DFT results

## surface-fluorinated (-111)-oriented monoclinic HfO2 (fluorine areal density 18.3 nm⁻²), C atom (bonded to 3 H and Si; one of 3 alike) of intact adsorbed SiMe3Cl, surface coverage 0.76 nm⁻²
r2SCAN ΔSCF on r2SCAN+rVV10 geometries results
remark: not checked against measurements; the surface is metastable, as it has a lower form; a bond of the surface opens
C 1s XPS chemical shift vs. C bonded to 3 H and one Si in gas-phase TMCS: 0.82 eV
initial-state part of the C 1s shift (relative to C bonded to 3 H and Si in gaseous SiMe3Cl): 1.69 eV
final-state (screening) part of the C 1s shift (relative to C bonded to 3 H and Si in gaseous SiMe3Cl): -0.87 eV

## a single Ti adatom on bare GaAs(110), including any reaction with the surface
PBEsol results
remark: the same calculation in r2SCAN+rVV10 missed its lab check; it reacts with the surface, and a lower structure may well be missing
binding energy relative to the free atom (positive = bound): 4.44 eV

## N dangling bond (backed by three Ga) near the interface of Al2O3 on Al0.25Ga0.75N(0001), 1.0 Å into the Al0.25Ga0.75N from interface 2, the N face, (000-1), of Al0.25Ga0.75N against Al2O3, total charge 0, reaction: N-H + H′2 → N-H′ + HH′
HSE06 results
remark: one path at one site in one model; more than one step, with one saddle converged; not checked against measurements
forward reaction barrier: 1.98 eV
reverse activation energy: 1.98 eV

## quartz (silicon dioxide) (space group No. 154), complex of silicon-site boron and silicon-site boron, most stable geometry for each charge state
HSE06 results
remark: the supercell may bias an open shell's anisotropy; not checked against measurements
strain derivative of the defect formation energy, dE_f/dε, for biaxial tension in the (001) plane, q = -1, E_F at the VBM: 93 meV/%
rate of change of the formation energy with uniaxial-stress tensile strain along [100], q = -1, Fermi energy at the valence band edge, lowest value over orientations: 31 meV/%
formation energy change per unit tensile strain under [100] uniaxial stress, highest value over orientations, q = -1, E_F at the valence band maximum: 58 meV/%

## initially bare InP(110), after adsorbing 16.3 H per nm², removal of one surface atom as PH3(g), 1.47 nm² cell
rev-vdW-DF2//r2SCAN+rVV10 results
remark: not checked against measurements; a rebuilt layer, which a real surface needn't reach; an upper bound
E_removal (easiest site found, any ligands from the surface): 1.05 eV

## single N-for-O substitution in an amorphous oxide with cation composition In:Ga:Zn = 1:1:2, average over sites
DD-PBE0 results
remark: a learned potential made the glass; not checked against measurements, and a related check on crystals missed; a single hole may be bound too weakly
effective electron–electron correlation energy U: 0.08 eV

## RhAl (space group Pm-3m), randomly placed Al vacancies, 2.8 per 100 lattice sites, or 6% of the Al sites
r2SCAN on PBEsol geometries results
approximate Rh share of the projected DOS at the Fermi level: 96 %
approximate Al share of the projected DOS at the Fermi level: 4 %

## the aqueous cleavage of the B-F bond of [B(OH)3-F]⁻ by acid hydrolysis with H3O⁺, 3 further explicit waters, etchant at 1 mol/L, dissociative path
PBE0-D3(BJ)/SMD//B3LYP-D4 results
remark: this method missed its lab check; the change with temperature is unreliable
lg(k/s⁻¹) per bond from Eyring theory at 80 °C and c(etchant) = 1 mol/L: 6.7
lg(k/s⁻¹) per bond from Eyring theory at 160 °C and c(etchant) = 1 mol/L: 6.9

## wurtzite AlN with Hf on 4.17% of the cation sites and C on 4.17% of the anion sites, stress-free, one quasi-random Al46Hf2C2N46 cell
LDA results
longitudinal acoustic velocity along c (open circuit): 10.09 km/s

## C at the asymmetric 35.4° grain boundary (1 -4 1)/(-11 -4 5) (Σ27) in bcc Mo, lowest-energy configuration found, 6.33 solute atoms/nm²
PBEsol + Landauer transport results
remark: the same calculation in r2SCAN missed its lab check on pure metals' clean boundaries; the solute changed the boundary's structure
excess specific resistance relative to the clean boundary: 0.241 fΩ m²
area-normalized resistance: 1.15 fΩ m²
mean electron reflection probability for incidence from the (1 -4 1) grain: 59.4 %
mean electron reflection probability for incidence from the (-11 -4 5) grain: 58.9 %
G/A (Landauer): 0.5145 ×10¹⁵ S/m²

## amorphous Al2O3 with 7.2 OH per nm², H2 adsorbed on a full inhibitor layer of (dimethylamino)trimethylsilane (bound by SiMe3(NMe2) + H* → SiC3H9* + C2H7N; 2.7 per nm²), 1.11 nm² cell
r2SCAN+rVV10 results
remark: this method missed its lab check on layers' densities and losses; one patch of a glass that a learned potential made; the slab has a lower form
energy change on adsorption of the intact molecule (negative if bound): -0.11 eV

## amorphous In-Ga mixed oxide with a molar In-to-Ga ratio of 1:1, O atom (neighbours Ga at 1.94 Å (which has 4 O), Ga at 2.04 Å (5 O), In at 2.05 Å (3 O); 3.24 Å from the defect) at an O vacancy holding one H (charge 0; as H on metal; the missing O was bonded to 3 Ga; nearest metals Ga at 1.8 Å, In at 2.0 Å, Ga at 2.7 Å, Ga at 3.3 Å and Ga at 3.4 Å)
LAK on r2SCAN geometries results
remark: not checked against measurements; a learned potential made the glass; this form is never the stable one in HSE06
isotropic component of the ¹⁷O hyperfine tensor: -20.5 MHz
¹⁷O hyperfine coupling A_xx (smallest-magnitude principal value): -11.0 MHz
¹⁷O hyperfine principal value (intermediate in magnitude): -11.2 MHz
principal value of A(¹⁷O) with the largest magnitude: -39.1 MHz

## clean platinum (111) surface, bis(cyclopentadienyl)dihydridomolybdenum adsorbed, lateral cell area: 1.07 nm²
transition-state theory on rev-vdW-DF2//r2SCAN+rVV10 results
remark: this method missed its lab check on desorption; its electronic state is in doubt; the adsorbed molecule has a nearly broken bond
k_B T² d ln k_des/dT for molecular desorption at 250 °C: 2.80 eV
lg(k_des/s⁻¹), molecular desorption, T = 150 °C: -14.3
lg(k_des/s⁻¹), molecular desorption, T = 250 °C: -7.9
lg(k_des/s⁻¹), molecular desorption, T = 350 °C: -3.6
lg(k_des/s⁻¹), molecular desorption, T = 450 °C: -0.5

## NH3 adsorbed on Ru(0001) already carrying 11.8 O adatoms per square nanometre, simulation cell of 1.02 nm² in the surface plane
rev-vdW-DF2 results
net QTAIM charge on the adsorbate: 0.23 e
ΔΦ_ads: -0.82 eV
largest harmonic frequency of the adsorbed species: 3409 cm⁻¹

## otherwise hydrogen-covered silicon (001)-(2×1) surface with SB steps in the nonrebonded configuration, reaction SiH2(g) → SiH2* (addition to dangling bonds; the Si atom bridges the two sites) at two neighbouring atoms of a step's edge (bare Si and bare Si), 4.73 nm² slab cell
r2SCAN+rVV10 results
remark: this method missed its lab check on barriers; a barrierless path may exist; a spin crossing wasn't calculated; a structure isn't fully relaxed
apparent barrier referenced to separated reactants: -2.65 eV

## amorphous Re2Al, melt-quenched
PBEsol results
remark: not fully relaxed; a learned potential made the glass
electronic density of states at the Fermi energy: 0.64 states/(eV atom)
energy above the I4/mmm crystal: 0.324 eV/atom